DFT results

Compound	Symmetry	Case	Theory	Remark	Result
C (carbon)	I4/mmm, no. 139	-	DFT (LDA)	-	density of states within about 0.2 eV of the Fermi level 0.368 states/eV per atom; mean Fermi velocity 8.256 10⁵ m/s
Ba2RhPdSn4	Amm2	+3% biaxial strain in the (100) plane, other dimensions held	DFT (r2SCAN)	doubtful: the k-mesh, or the interpolation on it, may be too coarse	density of states within about 0.2 eV of the Fermi level 0.476 states/eV per atom